Crystal, Case, Functional, Remark, Result
amorphous Al2O3 surface with an OH density of 7.2 nm⁻², "reaction O-H* + WOCl4 → O-WOCl3* + HCl, 1.11 nm² cell, gas at 10 Pa", transition-state theory on rev-vdW-DF2//r2SCAN+rVV10, this method missed its lab check on sticking probabilities; a higher saddle may lie on the way; includes a surface proton's move; one patch of a glass that a learned potential made; other bonds change too; the slab has a lower form, "log10 of the net rate per site in s⁻¹ at 150 °C, ignoring competing reactions 4.1; log10 of the net rate per site in s⁻¹ at 250 °C, ignoring competing reactions 4.1; log10 of the net rate per site in s⁻¹ at 350 °C, ignoring competing reactions 4.1; log10 of the net rate per site in s⁻¹ at 450 °C, ignoring competing reactions 4.0"
"SiOCH, modeled as methylated amorphous SiO2 with 2.8 Si-CH3 and 1.4 OH per nm²", "reaction [C4H10O3P]* + Ru(chd)(CO)3 → [C4H10O3P]Ru(chd)(CO)2* + CO (Ru(chd)(CO)3 = tricarbonyl(1,3-cyclohexadiene)ruthenium) at a full inhibitor layer of butylphosphonic acid (bound by BuPO3H2 + OH* → PC4H10O3* + H2O; 0.7 per nm²), 1.45 nm² cell, gas at 10 Pa", transition-state theory on r2SCAN+rVV10, not checked against measurements; an unconfirmed saddle; one patch of a glass that a learned potential made; the slab may have a lower form; with estimated vibrations, "log10 of the net rate per site in s⁻¹ at 150 °C, ignoring competing reactions -25.8; log10 of the net rate per site in s⁻¹ at 250 °C, ignoring competing reactions -21.4; log10 of the net rate per site in s⁻¹ at 350 °C, ignoring competing reactions -18.4"
amorphous HfO2 with 6.7 OH per nm², "reaction O-H* + HfCl4 → O-HfCl3* + HCl at a full inhibitor layer of acetylacetone (enol) (bound by Hacac + OH* → C5H7O2* + H2O; 3.3 per nm²), 1.19 nm² cell, gas at 10 Pa", transition-state theory on ωB97M-V//r2SCAN+rVV10, "not checked against measurements; from a constrained structure, not a true saddle; one patch of a glass that a learned potential made; the top may be a constrained point on the way into the layer; with estimated vibrations", "log10 of the net rate per site in s⁻¹ at 150 °C, ignoring competing reactions -0.5; log10 of the net rate per site in s⁻¹ at 250 °C, ignoring competing reactions -0.7; log10 of the net rate per site in s⁻¹ at 350 °C, ignoring competing reactions -0.9"
amorphous Si3N4 surface with 4.3 NH2 nm⁻² and 4.3 NH nm⁻², "reaction N-H* + MoCl5 → N-MoCl4* + HCl at a full inhibitor layer of benzoic acid (bound by PhCOOH + NH2* → C7H5O2* + NH3; 4.3 per nm²), less one molecule per cell,, 1.16 nm² cell, gas at 10 Pa", transition-state theory on rev-vdW-DF2//r2SCAN+rVV10, not checked against measurements; its edge-sharing tetrahedra may be unusually reactive; one patch of a glass that a learned potential made; the slab has a lower form; with estimated vibrations, "log10 of the net rate per site in s⁻¹ at 250 °C, ignoring competing reactions -16.8; log10 of the net rate per site in s⁻¹ at 400 °C, ignoring competing reactions -13.5; log10 of the net rate per site in s⁻¹ at 550 °C, ignoring competing reactions -11.4"
bare ruthenium(0001), "reaction Ru(dmbd)(CO)3 → Ru(dmbd)(CO)2* + CO* (Ru(dmbd)(CO)3 = tricarbonyl(2,3-dimethylbutadiene)ruthenium) at a full inhibitor layer of pyridine (bound by pyridine → pyridine*; 2.5 per nm²), less one molecule per cell,, 1.57 nm² cell, gas at 10 Pa", transition-state theory on rev-vdW-DF2//r2SCAN+rVV10, not checked against measurements; an unconfirmed saddle; with estimated vibrations, "log10 of the net rate per site in s⁻¹ at 150 °C, ignoring competing reactions 4.2; log10 of the net rate per site in s⁻¹ at 250 °C, ignoring competing reactions 4.1; log10 of the net rate per site in s⁻¹ at 350 °C, ignoring competing reactions 3.9"
bare tungsten(110), "reaction HfCp2Cl2 → Hf(C5H5)2Cl* + Cl* (HfCp2Cl2 = dichlorobis(cyclopentadienyl)hafnium) at a full inhibitor layer of butanethiol (bound by BuSH → C4H9* + S* + ½ H2; 2.7 per nm²), less one molecule per cell,, 1.48 nm² cell, gas at 10 Pa", transition-state theory on rev-vdW-DF2//r2SCAN+rVV10, "not checked against measurements; other bonds change too; the inhibitors move aside, over an unknown barrier; the product can fall back, so it assumes a further step that takes 1 s; with estimated vibrations", "log10 of the net rate per site in s⁻¹ at 150 °C, ignoring competing reactions -3.6; log10 of the net rate per site in s⁻¹ at 250 °C, ignoring competing reactions -5.8; log10 of the net rate per site in s⁻¹ at 350 °C, ignoring competing reactions -7.2"
(2×1)-reconstructed Si0.5Ge0.5(100) with each dimer atom capped by one H, "reaction Ge2H6 → GeH3* + GeH3* (opening one of the surface's Si-Ge bonds), 1.22 nm² cell, gas at 10 Pa", transition-state theory on rev-vdW-DF2//r2SCAN+rVV10, "this method missed its lab check on sticking probabilities; a lower path may exist; one random arrangement of the alloy; the product can fall back, so it assumes a further step that takes 1 s; with estimated vibrations", "log10 of the net rate per site in s⁻¹ at 150 °C, ignoring competing reactions -26.4; log10 of the net rate per site in s⁻¹ at 250 °C, ignoring competing reactions -23.8; log10 of the net rate per site in s⁻¹ at 350 °C, ignoring competing reactions -22.0; log10 of the net rate per site in s⁻¹ at 450 °C, ignoring competing reactions -20.7"
native-oxide model for ruthenium consisting of a disordered RuO2 layer on Ru(0001) with 3.8 OH per square nanometre, "reaction O-H* + SiMe2(NMe2)2 → O-SiMe2(NMe2)* + HNMe2 (SiMe2(NMe2)2 = bis(dimethylamino)dimethylsilane), 1.57 nm² cell, gas at 10 Pa", transition-state theory on optB88-vdW//r2SCAN+rVV10, r2SCAN+rVV10 missed its lab check on sticking probabilities; a higher saddle may lie on the way; includes a change of the surface's moments; includes a rearrangement of the surface; its electronic state is in doubt; one patch of a glass that a learned potential made; with estimated vibrations, "log10 of the net rate per site in s⁻¹ at 150 °C, ignoring competing reactions 4.3; log10 of the net rate per site in s⁻¹ at 250 °C, ignoring competing reactions 4.3; log10 of the net rate per site in s⁻¹ at 350 °C, ignoring competing reactions 4.2; log10 of the net rate per site in s⁻¹ at 450 °C, ignoring competing reactions 4.0"
bare TiN(100), "reaction MoOCl4 → MoOCl3* + Cl* at a full inhibitor layer of aniline (bound by aniline → C6H6N* + ½ H2; 4.5 per nm²), 1.78 nm² cell, gas at 10 Pa", transition-state theory on rev-vdW-DF2//r2SCAN+rVV10, "not checked against measurements; an unconfirmed saddle; its electronic state is in doubt; other bonds change too; the adsorbed precursor is ionized, so this holds only at about one per cell; the product can fall back, so it assumes a further step that takes 1 s; the top may be a constrained point on the way into the layer; with estimated vibrations", "log10 of the net rate per site in s⁻¹ at 250 °C, ignoring competing reactions -9.9; log10 of the net rate per site in s⁻¹ at 400 °C, ignoring competing reactions -10.9; log10 of the net rate per site in s⁻¹ at 550 °C, ignoring competing reactions -11.6"
bare copper(111), "reaction Ru(tmm)(CO)3 → Ru(tmm)(CO)2* + CO* (Ru(tmm)(CO)3 = tricarbonyl(trimethylenemethane)ruthenium) at a full inhibitor layer of butanethiol (bound by BuSH → C4H9S* + ½ H2; 6.1 per nm²), 1.48 nm² cell, gas at 10 Pa", transition-state theory on optB88-vdW//r2SCAN+rVV10, "not checked against measurements; a structure isn't fully relaxed; a surface atom is drawn up, over an unknown barrier; from a constrained structure, not a true saddle; the final products' energy is unknown; the inhibitors move aside, over an unknown barrier; with estimated vibrations", "log10 of the net rate per site in s⁻¹ at 150 °C, ignoring competing reactions -41.2; log10 of the net rate per site in s⁻¹ at 250 °C, ignoring competing reactions -33.4; log10 of the net rate per site in s⁻¹ at 350 °C, ignoring competing reactions -28.1"
"H-terminated Si(100)-(2×1), one H per surface dimer atom", "reaction RuCpEt(CO)2 → Ru(C5H5)Et(CO)* + CO (RuCpEt(CO)2 = dicarbonyl(cyclopentadienyl)(ethyl)ruthenium), 1.18 nm² cell, gas at 10 Pa", transition-state theory on optB88-vdW//r2SCAN+rVV10, r2SCAN+rVV10 missed its lab check on sticking probabilities; a lower path may exist; with estimated vibrations, "log10 of the net rate per site in s⁻¹ at 150 °C, ignoring competing reactions -18.7; log10 of the net rate per site in s⁻¹ at 250 °C, ignoring competing reactions -15.2; log10 of the net rate per site in s⁻¹ at 350 °C, ignoring competing reactions -12.8; log10 of the net rate per site in s⁻¹ at 450 °C, ignoring competing reactions -11.0"